Within PBEsol, from the optical spectrum, Y₆Se₅ [C2/m] (wavelength: 633, thickness: 10) is found to have a plasma energy of the free electrons of 2.62 eV.

antiperovskite Ti₃InC [Pm3̄m] was studied in r2SCAN, where its density equals 5.93 g/cm³, its cohesive energy equals 5.46 eV/atom and its states at Fermi level equals 0.63 per eV per atom.

SnWO4 [C2/c] was studied in HSE06, where its calculated least direct gap equals 3.24 eV. Experiment gives SnWO4 (β, cubic, P213) a band gap of 2.6 eV.

TaMoSe4 [R3m] was studied in r²SCAN+rVV10, where its largest atomic moment equals 0.33 μB, its magnetisation equals 0.06 T, its size of the spin polarisation at Fermi level equals 29 % and its lead of parallel spins over the best other order equals 0.0 meV per magnetic atom.

Within r2SCAN, RbAu [P6₃/mmc] is found to have a formation energy of -0.32 eV per atom.

Within r2SCAN, LaW2O6 [P4/mmm] is found to have a spin polarisation of the current, negative for the minority spin of 0.0 %, a lowest plasma frequency of any direction of 0.35 eV, a highest plasma frequency of any direction of 3.74 eV, a resistivity times mean free path of 33.4 10⁻¹⁶ Ω m², a resistivity times mean free path, along the best axis of 22.4 10⁻¹⁶ Ω m² and a root-mean-square Fermi velocity of 6.34 10⁵ m/s.

Within r2SCAN, Y₂MgRu₂ [Immm] (remark: the magnetic order is undecided) is found to have a net magnetic moment of 0.00 μB per atom.

RaAu [Cmcm] was studied in r2SCAN, where its net magnetic moment equals 0.00 μB per atom.

Within r2SCAN, RaZr₄S₈ [R3m] is found to have a ratio of the middle to the lowest plasma frequency of 10.8.

NaAs₄O₆Br [C2/m] was studied in r²SCAN+rVV10, where its net magnetic moment equals 0.00 μB per atom.

Within r2SCAN, In4GeO4 [I-4] is found to have a volume of 19.6 Å³ per atom.

Ca₂N [R3̄m] was studied in r2SCAN, where its resistivity at 300 K equals 9.8 μΩ cm.